Simulation summary

Ir7Ga (space group No. 225), substitutional Al on the Ga site, substitution level 1/4; HSE06 hybrid DFT; D(E) averaged from about 0.4 eV below to about 0.4 eV above EF: 0.542 states/eV per atom
Sc3SnO (space group No. 12), substitutional Mn on the Sn site, substitution level 1/6; HSE06 hybrid DFT (remark: doubtful: the cell isn't fully relaxed); D(E) averaged from about 0.4 eV below to about 0.4 eV above EF: 0.477 states/eV per atom; electron spin polarization in an energy window around EF: 4.36 %; total spin moment per cell: 0.716 μ_B; max. atomic spin moment ms: 4.068 μ_B